Calculations on an Au interstitial in monoclinic HfO₂ in P2₁/c, No. 14 (charge +2, spin 1/2, about Ci symmetry, nucleus: Hf with 7 O at 2.02 to 2.32 Å, 3.32 Å from the atom with the most spin, mean of 2 alike) with DFT-HSE06 (remark: this charge is never the stable one) yield a ∫(ρ↑ − ρ↓) dV over the atom's Voronoi cell of 0.000 electrons. Calculations on interstitial Ir in diamond cubic Si in Fd-3m (charge 0, spin 1/2, about Cs symmetry, nucleus: Si with 1 Ir at 2.33 Å and 4 Si at 2.33 to 2.60 Å, with the most spin) with r²SCAN on HSE06 geometries yield a ∫(ρ↑ − ρ↓) dV over the atom's Voronoi cell of 0.186 electrons. Calculations on a pair made of N incorporated on the O sublattice and a F interstitial in alpha-quartz SiO₂ in P3₂21, No. 154 (charge -1, spin 1/2, about C1 symmetry, nucleus: Si with 3 O at 1.66 to 1.72 Å, 1 F at 1.72 Å and 1 N at 1.73 Å, 1.73 Å from the atom with the most spin) with DD-PBE0 on HSE06 geometries yield a ∫(ρ↑ − ρ↓) dV over the atom's Voronoi cell of -0.009 electrons. Calculations on As on Si's site next to a vacancy of Si in 4H-SiC in P63mc (4H polytype, charge -2, spin 1/2, on the quasi-cubic site of Si and the quasi-cubic site of Si, about C1 symmetry, nucleus: Si with 4 C at 1.83 to 1.91 Å, 1.83 Å from the atom with the most spin) with DD-PBE0 on HSE06 geometries yield a ∫(ρ↑ − ρ↓) dV over the atom's Voronoi cell of 0.007 electrons.